Simulation summary

[HSE06 on r2SCAN geometries] amorphous InGaZnO4 of low density (5.24 g/cm³), O atom (bonded to 1 In and 2 Ga; 2.97 Å from the defect) at an O vacancy holding one H (charge +1; as H on metal; the missing O was bonded to 2 Ga and 1 Zn; nearest metals Ga at 1.7 Å, Zn at 1.8 Å, Ga at 2.8 Å, Zn at 3.4 Å and Ga at 3.7 Å) (remark: such values missed their lab check; a learned potential made the glass; the structure isn't a minimum in HSE06; includes a lasting rearrangement of the glass): ¹⁷O quadrupole coupling constant (C_Q) = 6.14 MHz